Computed values

NaAgIn2Te4 (I-42m)
functional: PET-OMat-S (machine-learned potential)
formation energy: -0.4 eV/atom

ZnAg<sub>2</sub>Sr (R-3m)
functional: r²SCAN-L
remark: doubtful: it includes the strain energy of another functional's geometry
formation energy: -0.2 eV/atom